Simulation summary

The reaction benzotriazole → C6H4N3* + H* (by N-H scission, opening one of the surface's Si-O bonds) on SiOCH, modeled as methylated amorphous SiO₂ with 2.8 Si-CH₃ and 1.4 OH per nm² (at a gas pressure of 10 Pa, in a 1.45 nm² simulation cell) was studied in transition-state theory on r2SCAN+rVV10 (remark: this method missed its lab check on sticking probabilities; one patch of a glass that a learned potential made; the product can fall back, so it assumes a further step that takes 1 s; the slab may have a lower form; with estimated vibrations), where its log10 of the net rate per site in s⁻¹ at 150 °C, ignoring competing reactions equals -24.7, its log10 of the net rate per site in s⁻¹ at 250 °C, ignoring competing reactions equals -22.8, its log10 of the net rate per site in s⁻¹ at 350 °C, ignoring competing reactions equals -21.6 and its log10 of the net rate per site in s⁻¹ at 450 °C, ignoring competing reactions equals -20.7.